Simulation summary

- rhombohedral Ag<sub>6</sub>TeF<sub>12</sub> (space group R-3, no. 148): r2SCAN stiffness coefficient c<sub>15</sub> -1.7 GPa
- tetragonal Y<sub>3</sub>Rh<sub>5</sub>B<sub>2</sub> (space group P4/mbm, no. 127): r2SCAN stiffness coefficient c<sub>11</sub> 239 GPa, stiffness coefficient c<sub>12</sub> 115 GPa, stiffness coefficient c<sub>13</sub> 106 GPa, stiffness coefficient c<sub>33</sub> 268 GPa, stiffness coefficient c<sub>44</sub> 67.8 GPa, stiffness coefficient c<sub>66</sub> 73.8 GPa